[derived from our DFT code (r²SCAN+U) and from harmonic phonons (PBEsol)] CoF₂ (cobalt fluoride) in #225: harmonic volumetric specific heat at 298 K calculated with PBEsol = 3.47 MJ/(m³·K)
[derived from our DFT code (r²SCAN) and from harmonic phonons (PBEsol)] EuTaN₂ (europium tantalum nitride) in #166: harmonic volumetric specific heat at 298 K calculated with PBEsol = 2.62 MJ/(m³·K)
[derived from VASP (r²SCAN) and from harmonic phonons (PBEsol)] TiMoB₄ (titanium molybdenum boride) in #191: harmonic volumetric specific heat at 298 K calculated with PBEsol = 3.01 MJ/(m³·K)
[derived from our DFT code (r²SCAN+U) and from harmonic phonons (PBEsol)] La₂FeAlO₆ (lanthanum iron aluminum oxide) in #148: harmonic volumetric specific heat at 298 K calculated with PBEsol = 2.85 MJ/(m³·K)
[derived from VASP (r²SCAN) and from harmonic phonons (PBEsol)] TmCuO3 in R3c: harmonic volumetric specific heat at 298 K calculated with PBEsol = 3.13 MJ/(m³·K)
[derived from our DFT code (r²SCAN+U) and from harmonic phonons (PBEsol)] rhombohedral MnCoLa₂O₆: harmonic volumetric specific heat at 298 K calculated with PBEsol = 2.86 MJ/(m³·K)